Simulation summary

1. Pt5Cu2Al (space group #55): r2SCAN Bader partial charge averaged over Pt sites -0.61 e, Bader partial charge averaged over Cu sites 0.43 e, Bader partial charge averaged over Al sites 2.21 e
2. Mn3GaN (space group #221): r2SCAN d ln M/d ln V 0.78, incompressibility K 105 GPa
3. ordered Hg0.8Cd0.2Se (space group #119): r2SCAN+rVV10 450 nm reflectance 31 %, 550 nm reflectance 33 %, 633 nm reflectance 29 %, 650 nm reflectance 29 %
4. BaNiHfS3 (space group #63): r2SCAN total solar absorptance of an opaque surface 65 %, visible light transmittance of a 10 nm film 36 %, spectral width of the hyperbolic regime 0.00 eV, average imaginary part of the interband relative permittivity (800–2500 nm) 4.2
5. BaMg10Au2 (space group #69): r2SCAN interband part of Im ε(ω) at a photon energy of 3 eV 6.0, interband part of Im ε(ω) at a photon energy of 5 eV 2.1
6. ZrMn2Al5 (space group #139): r2SCAN interband part of Im ε(ω) at a photon energy of 0.5 eV 49, interband part of Im ε(ω) at a photon energy of 0.75 eV 31, interband part of Im ε(ω) at a photon energy of 1 eV 36, interband part of Im ε(ω) at a photon energy of 1.25 eV 34, interband part of Im ε(ω) at a photon energy of 1.5 eV 24, interband part of Im ε(ω) at a photon energy of 2 eV 24
7. EuSn (space group #63): r2SCAN Fermi-level DOS projected onto Eu 5d orbitals (per eV per Eu atom) 0.50, Fermi-level DOS projected onto Eu 4f orbitals (per eV per Eu atom) 0.61, Fermi-level DOS projected onto Sn 5s orbitals (per eV per Sn atom) 0.008, Fermi-level DOS projected onto Sn 5p orbitals (per eV per Sn atom) 0.21
8. TlMnGe2Cl8 (space group #2): r2SCAN+U+rVV10 shifted to the HSE06 gap calculated offset of the absorption onset above the band gap 0.05 eV, photon energy at which the direct absorption coefficient reaches 10 μm⁻¹ 4.11 eV, α_dir(589 nm) 2.2 per μm, theoretical maximum power conversion efficiency of a 0.5 μm thick solar cell from direct absorption 23.9 %
9. Ga4Sn (space group #139): r2SCAN Fermi-level DOS projected onto Ga 4s orbitals (per eV per Ga atom) 0.083, Fermi-level DOS projected onto Ga 4p orbitals (per eV per Ga atom) 0.22, Fermi-level DOS projected onto Sn 5s orbitals (per eV per Sn atom) 0.057, Fermi-level DOS projected onto Sn 5p orbitals (per eV per Sn atom) 0.51
10. CaLaPdGe2 (space group #12): r2SCAN Fermi-level DOS projected onto Ca 3d orbitals (per eV per Ca atom) 0.26, Fermi-level DOS projected onto La 5d orbitals (per eV per La atom) 0.62, Fermi-level DOS projected onto La 4f orbitals (per eV per La atom) 0.053, Fermi-level DOS projected onto Pd 4d orbitals (per eV per Pd atom) 0.22, Fermi-level DOS projected onto Ge 4s orbitals (per eV per Ge atom) 0.011, Fermi-level DOS projected onto Ge 4p orbitals (per eV per Ge atom) 0.36
11. C14H11DyN2O11 (space group #2): r2SCAN+rVV10 average atomic basin volume of nitrogen from Bader analysis 12.4 Å³, average atomic basin volume of hydrogen from Bader analysis 3.2 Å³, average atomic basin volume of dysprosium from Bader analysis 12.8 Å³, average atomic basin volume of carbon from Bader analysis 8.4 Å³, average atomic basin volume of oxygen from Bader analysis 16.0 Å³
12. La2NiIn (space group P4/mmm): r2SCAN lightness in the CIE L*a*b* color space 82, a* coordinate in CIELAB color space -3, b* (CIELAB color) 7, C* (CIELAB color) 7